Q: What does rev-vdW-DF2 give for cleavage of SiH4* into SiH3* + H* on a NbSi2(10-12) slab terminated by Si and pre-covered by 7.8 CH3O per nm² (1.53 nm² cell) (remark: this method missed its lab check on clean surfaces' barriers; the surface itself rearranges; the layer rearranges into a higher form than its reference, and a lower one may exist; no saddle was found on the path; it binds differently on the clean surface)?
A: The coverage-induced shift of the proposed path's energy maximum (vs. clean surface, gas-phase reference) is 1.19 eV.

Task: estimate the RPBE//rev-vdW-DF2 result for dissociation of adsorbed Ir(CH2CHCH2) into adsorbed Ir and adsorbed CH2CHCH2 on Si-terminated IrSi(011) (axes b < a < c) precovered with 15.3 Si atoms/nm² (1.57 nm² cell) (remark: the surface itself rearranges; the layer is metastable; the clean surface was searched harder than the layer; no saddle was found on the path; the top lies below the separated reactants or products).
Answer: coverage-induced shift of the proposed path's energy maximum (vs. clean surface, gas-phase reference) -2.95 eV